Calculated properties

- P-3m1 MgI2(0001) on P-31m SrSb2O6(10-11): r2SCAN+rVV10 with HSE06 band edges valence-band offset (MgI2 minus SrSb2O6) 1.81 eV, conduction-band offset (MgI2 minus SrSb2O6) 1.09 eV
- Fddd Ag2SO4 (011) covered by P42/mnm SnO2 (100): r2SCAN+rVV10 work of separation W_sep 0.952 J m⁻², shortest nearest-neighbor distance across the interface 2.18 Å, interfacial dipole energy 1.76 eV